First-principles data

According to HSE06 on r²SCAN geometries, an O atom (bonded to 1 In, 1 Ga and 1 Zn; 2.79 Å from the defect) at interstitial H (charge +1; as a hydroxyl; nearest metals Zn at 2.4 Å, In at 2.6 Å, Ga at 2.6 Å, In at 2.8 Å and In at 2.9 Å) in amorphous InGaZnO4 (cooled at 270 K/ps) (remark: such values missed their lab check; a learned potential made the glass) has a quadrupole coupling C_Q of ¹⁷O of 5.54 MHz. According to HSE06-D3//r²SCAN+rVV10, acetylacetone (enol) adsorbed on hydroxylated wurtzite ZnO(10-10), with 3.0 terminal OH, 3.0 bridging OH and 3.0 H2O per nm² (coverage 0.75 per nm², intact) (remark: not checked against measurements; at best metastable, as a reacted form is lower in r2SCAN+rVV10) has an adsorption energy (negative if bound) of -0.65 eV. At the r²SCAN+rVV10 level, a polar o-phase (Pca21) HfO2 (111) film with 3 layers of metal ions and vacuum on both sides (Ps along c, 1 × (F⁻ adsorbed on the + face, F replacing O on the − face) per cell of area 45 Å²) (remark: not checked against measurements) shows a mean bond length of F bound to 2 cations (at the polarization's negative face) of 2.16 Å, a mean Bader charge of F bound to 2 cations (at the polarization's negative face) of -0.78 e, a mean bond length of O bound to 2 cations (at the polarization's negative face) of 1.99 Å, a mean Bader charge of O bound to 2 cations (at the polarization's negative face) of -1.27 e, a mean bond length of O bound to 3 cations (at the polarization's negative face) of 2.14 Å and a mean Bader charge of O bound to 3 cations (at the polarization's negative face) of -1.33 e. According to DD-r²SCAN, a fluorine vacancy (VF) in alpha-CaF2 (lowest-energy configuration for each charge state) (remark: not checked against measurements) has a relaxation volume (charge +1, Fermi level at the valence band top) of 0.7 Å³, a relaxation volume (charge +1, Fermi level at the conduction band bottom) of 12.1 Å³, a slope of the formation energy with tensile biaxial strain in the (001) plane (charge +1, Fermi level at the valence band top) of -6 meV/% and a slope of the formation energy with tensile strain under uniaxial stress along [110] (charge +1, Fermi level at the valence band top) of -2 meV/%. At the r²SCAN on r²SCAN+rVV10 geometries level, the reaction Si-O + NH3 → Si-NH2 + H-O of one molecule with one Si-O bond in amorphous SiOₓ with x = 1.75 (modelled as Si40O70) (at one 1.63 Å bond picked for a low product, with the attacked Si bonded to 4 O, and the leaving O to 2 Si at an angle of 139° to the bond) (remark: not checked against measurements; the glass is a bond-switching model) shows an energy of the molecule beside the bond before it reacts (relative to the free gas and the empty glass) of -0.19 eV. According to r²SCAN+rVV10, a shorted capacitor of tetragonal (P4mm) PbTiO3 (001) between Rh-ended RhAl(001) electrodes (16 cation planes thick, ending in TiO2 below and PbO above, CsCl-type RhAl strained to fit the film, abrupt single-domain model, polarized toward the top interface, planes counted from the interface that the polarization points away from) (remark: not checked against measurements; the electrode is strained by up to 7.8%) has a mean cation Bader charge in cation plane 7 of 2.29 e, a mean cation Bader charge in cation plane 8 of 1.43 e, a mean cation Bader charge in cation plane 9 of 2.29 e, a mean cation Bader charge in cation plane 10 of 1.43 e, a mean cation Bader charge in cation plane 11 of 2.29 e and a mean cation Bader charge in cation plane 12 of 1.43 e. According to DFT-r2SCAN, interstitial O in Al [Fm-3m] (108-site supercell) has a Bader charge of O of -1.86 e, a shortest O-Al distance of 1.87 Å, a coordination number of O of 4, a relaxation volume of 8.4 Å³ and an isotropic value of the elastic dipole tensor of 4.9 eV. At the RPBE//rev-vdW-DF2 level, Si3H8 adsorbed on the (111) face of NiSi terminated by both nickel and silicon and already bearing 2.6 silicon adatoms per square nanometer (in-plane cell area 1.16 nm²) (remark: the same calculation in rev-vdW-DF2 missed its lab check on clean surfaces; an adsorbed state may be short-lived) shows a change in adsorption energy from the clean surface (positive if weaker) of 0.01 eV. At the ωB97X-D3(BJ) level, gaseous AlMe2(iPr)⁻ (doublet, anion of: isopropyldimethylaluminium) (remark: the ion is at best metastable) shows a zero-point energy of 4.417 eV. According to r²SCAN on HSE06 geometries, a nitrogen vacancy (VN) in wurtzite AlN (charge state -2, total spin 1/2, point group approx. Cs) has a net spin on all the Al atoms of 0.71 electrons and a net spin on all the N atoms of 0.28 electrons. At the TASK on r²SCAN geometries level, 4H-SiC (P63mc) with As on 0.781% of the Si sites (3.8×10²⁰ cm⁻³) (periodic array of neutral dopants, site beside 4 C (quasi-cubic), at the undoped r2SCAN lattice, site symmetry 3m, no spin-orbit coupling) (remark: not checked against measurements; another form is close in energy, and other methods may prefer it) shows a shift of the valence band edge on doping (aligned at the host's cores) of -0.013 eV, a spectral weight kept by the valence band edge of 100 %, a share of the valence band edge on As of 0.1 %, a shift of the conduction band edge on doping (aligned at the host's cores) of -0.041 eV, a spectral weight kept by the conduction band edge of 96 % and a share of the conduction band edge on As of 1.8 %. At the RPBE-D3//r²SCAN+rVV10 level, Cl/m-ZrO2(-111) (bare surface) (θ = 0.75 nm⁻²) (remark: not checked against measurements) shows an adsorption energy (negative if bound) of -1.24 eV and an adsorption energy (against half a free Cl2 molecule) of 0.05 eV.